crystal; symmetry; case; functional; remark; calculated energy band gap [eV]; experimental value
SnS; P3m1; +1.5% biaxial strain in the (0001) plane, other dimensions held; B3LYP; -; 1.41; unstrained SnS (orthorhombic, Pnma): band gap 1.1 eV (approximate)
K₂MgCdP₂; P-4m2; -; GW (G0W0@r²SCAN); -; 1.92; -
Ca₂AlBiO₆; R3; -; HSE06; -; 3.47; -
SiSeH2; Cm; on the lattice of SiSH2; LDA; -; 0.71; -
Pb₂SnS₃; Immm; +0.5% biaxial strain in the (010) plane; HSE12s; -; 0.30; -
CsMgH₃; R-3m; -; DD-RSH-CAM; -; 4.84; -
Ag₂TeI₄; I4/m; +0.8% biaxial strain in the (100) plane; r²SCAN+D3(BJ)-ATM; -; 1.72; -
rhombohedral Sb₂Te₃; -; +3.6% shear strain between [1-100] and [11-20]; HSE06+D3(BJ); doubtful: the gap is so narrow that the bands may be crossed or inverted; 0.06; unstrained Sb2Te3 (tetradymite, R-3m): band gap 0.3 eV (298 K)
hcp Ni; P6₃/mmc; +1.5% shear strain between [1-100] and [11-20]; HSE12; -; 0.00; unstrained Ni (phase not stated): band gap 0 eV (a metal, no gap)
ZrWMoN₂; Cc; -; HSE06; -; 0.00; -
CdZn₄S₄Te; R3m; -; HSE06; -; 1.10; -
Ti₂TaNbCu₈; C2/m; -; HISS; -; 0.00; -